DFT results

Formula & Case & Functional & Remark & Result \\
\hline
clean NiSi(010) surface (indexed in Pnma with b as the shortest axis) & surface Si atom (bonded to 6 Ni and Si, and to Mo of the adsorbate; 1.1 Å below the adsorbate-free surface's top heavy atom) beside intact adsorbed MoO2Cl2, coverage 0.89 per nm² & RPBE ΔSCF on r2SCAN+rVV10 geometries & its lab check passed, but had no case like this; the thin slab distorts; the surface is metastable, as it has a lower form & core-level Si 2p3/2 binding energy (from the Fermi level, calibrated to one measured line) 99.62 eV; core-level Si 2p3/2 binding-energy shift (relative to the substrate's own line) -0.06 eV \\
Si(110) with a full monolayer of H, one bound to each top Si atom & surface Si atom (bonded to 3 Si, and to Hf of the adsorbate; 0.1 Å above the adsorbate-free surface's top heavy atom) beside the adsorbed product of the step Si-H* + HfCl4 → Si-HfCl3* + HCl, coverage 0.80 per nm² & r2SCAN ΔSCF on r2SCAN+rVV10 geometries & its lab check passed, but had no case like this; the product may have lower forms & core-level Si 2p3/2 binding energy (from the vacuum level of the adsorbate-free surface, calibrated to one measured line) 103.68 eV; core-level Si 2p3/2 binding-energy shift (relative to the substrate's own line) -0.20 eV; initial-state part of the Si 2p3/2 shift (relative to the substrate's own line) -0.30 eV; final-state (screening) part of the Si 2p3/2 shift (relative to the substrate's own line) 0.10 eV \\
Co(0001) (clean surface) & Si atom (in Cl2Si; bonded to 2 Cl, and to 2 Co of the surface) of reacted SiCl4 (split into Cl2Si (on Co) and 2 × Cl (on Co)), coverage 1.19 per nm² & RPBE ΔSCF on r2SCAN+rVV10 geometries & its lab check passed, but had no case like this; other products may be lower & core-level Si 2p3/2 binding energy (from the Fermi level, calibrated to one measured line) 100.47 eV \\
dehydrated a-SiO$_2$ surface carrying free OH groups (1.4 per nm²) alongside strained, exposed Si atoms & - & HSE06 ΔSCF on r2SCAN+rVV10 geometries & its lab check passed, but had no case like this; one small patch, and a learned potential made the glass; the surface is metastable, as it has a lower form & core-level Si 2p3/2 binding energy (interior line, about 5 Å deep, from the vacuum level, calibrated to one measured line) 108.85 eV; core-level O 1s binding energy (interior line, about 5 Å deep, from the vacuum level, calibrated to one measured line) 538.16 eV \\
clean m-ZrO$_2$($\bar{1}$11) & Si atom (bonded to 2 N and 2 C) of intact adsorbed SiMe2(NMe2)2, coverage 0.75 per nm² & HSE06 ΔSCF on r2SCAN+rVV10 geometries & its lab check passed, but had no case like this & core-level Si 2p3/2 binding energy (from the vacuum level of the adsorbate-free surface, calibrated to one measured line) 106.82 eV \\
gaseous aminotrimethylsilane (SiMe3(NH2)) & Si atom (bonded to N and 3 C), isolated molecule & r2SCAN ΔSCF on r2SCAN+rVV10 geometries & - & core-level Si 2p3/2 binding energy (from the vacuum level, calibrated to one measured line) 106.03 eV; core-level Si 2p3/2 binding-energy shift (relative to Si bonded to 4 H in gaseous SiH4) -1.07 eV; initial-state part of the Si 2p3/2 shift (relative to Si bonded to 4 H in gaseous SiH4) -0.61 eV; final-state (screening) part of the Si 2p3/2 shift (relative to Si bonded to 4 H in gaseous SiH4) -0.46 eV \\
gaseous bis(tert-butylamino)silane (SiH2(NHtBu)2) & Si atom (bonded to 2 H and 2 N), isolated molecule & RPBE ΔSCF on r2SCAN+rVV10 geometries & - & core-level Si 2p3/2 binding energy (from the vacuum level, calibrated to one measured line) 106.17 eV; core-level Si 2p3/2 binding-energy shift (relative to Si bonded to 4 H in gaseous SiH4) -0.93 eV \\
W(110) (clean surface) & Si atom (bonded to H and 3 Cl) of intact adsorbed SiHCl3, coverage 0.88 per nm² & r2SCAN ΔSCF on r2SCAN+rVV10 geometries & its lab check passed, but had no case like this; at best metastable, as a reacted form is lower & core-level Si 2p3/2 binding energy (from the Fermi level, calibrated to one measured line) 103.05 eV \\